Calculated properties

Crystal & Space group & System & Method & Computed band-gap energy [eV] \\
\hline
Sc2ZnGa & - & (110) film, about 9 Å thick & PBEsol & 0.0 \\
orthorhombic CaLa2Zn & Immm & (0 0 1) slab, 6.1 Å thick layer & HSE06 & 0.0 \\
rhombohedral Hf2ZrVN4 & R3m & (11-20) slab, 6.3 Å thick layer & HSE06 & 0.0 \\
Mg3Zn3S5Se & P1 & - & HSE06 & 3.7 \\
NbCrN & P4/nmm & (101) surface, 5.5 Å film & HSE06 & 0.0 \\
tetragonal Sc5Pd4Zn & P4/mmm & (1 0 1) slab, 9.6 Å thick layer & HSE06 & 0.0 \\
La3Co2Si2N3 & I4/mmm & - & HSE06 & 0.0 \\
rhombohedral YScPd4Sn2 & R-3m & (11-20) slab, 6.9 Å thick layer & HSE06 & 0.0 \\